Simulation summary

HfZrS4 (P-3m1), -3% uniaxial strain along [1-100] / HSE06@PBE / theoretical minimum vertical band gap: 2.454 eV
WTi (Cmmm), -3% biaxial strain in the (001) plane / r2SCAN+rVV10 / DOS near EF (about ±0.2 eV): 1.319 states/eV per atom / ⟨vF⟩: 4.256 10⁵ m/s
SnFe4Ti2C (P4/mmm), -1.2% biaxial strain in the (100) plane / LDA / length of lattice vector c: 5.666 Å / density: 8.505 g/cm³ / mean distance to the closest neighbouring atom: 2.367 Å / minimum first-shell coordination distance d_min of Fe: 2.321 Å / largest Fe–ligand distance in the first coordination shell: 2.784 Å / εzz (z normal to the (100) plane): 1.242 %
hafnium tin carbide MAX phase / PBE / E_f: -0.79 eV/atom